The reaction O-Hf(NEtMe)2(OH)* + H2O → O-Hf(NEtMe)(OH)2* + HNEtMe (co-reactant's ligand exchange; following O-H* + Hf(NEtMe)4 → O-Hf(NEtMe)3* + HNEtMe and then O-Hf(NEtMe)3* + H2O → O-Hf(NEtMe)2(OH)* + HNEtMe; the grafted Hf is bonded to one O and one OH of the surface) on α-cristobalite SiO2(101) with single silanols (one OH per surface Si) at 4.9 per nm² (1.63 nm² surface cell) was studied in transition-state theory on rev-vdW-DF2//r²SCAN+rVV10 (remark: r2SCAN+rVV10 missed its lab check on barriers; a lower path may exist), where its log10 of the rate coefficient in s⁻¹ for crossing the barrier out of the adsorbed state at 300 °C equals 8.1 and its log10 of the rate coefficient in s⁻¹ for crossing the barrier out of the adsorbed state at 400 °C equals 8.7.
Within transition-state theory on rev-vdW-DF2//r²SCAN+rVV10, the reaction AsH* → As* + H* (decomposition of an adsorbed fragment; the group's H moves to a surface Si atom that is three or more bonds from its site) bridging neighbouring atoms of two dimers in one row (Si and Si) on otherwise bare Si(001)-(2×1) (2.36 nm² surface cell) (remark: r2SCAN+rVV10 missed its lab check on barriers; the path was followed in a higher electronic state; the reference surface relaxed to a lower form) is found to have a log10 k (k in s⁻¹) at 400 °C of 5.6, a log10 k (k in s⁻¹) at 600 °C of 7.4, a log10 k (k in s⁻¹) at 800 °C of 8.5 and a log10 k (k in s⁻¹) at 1000 °C of 9.3.
Within transition-state theory on HSE06-D3(BJ)//r²SCAN+rVV10, the reaction GeH2(g) + Cl* → GeH2Cl* (insertion in a surface bond) at a surface Ge atom next to Si on (2×1) phase of Cl-covered Si(001) (2.36 nm² surface cell) (remark: not checked against measurements; a barrierless path may exist) is found to have a log10 of the rate coefficient in s⁻¹ for crossing the barrier out of the adsorbed state at 1000 °C of 12.0.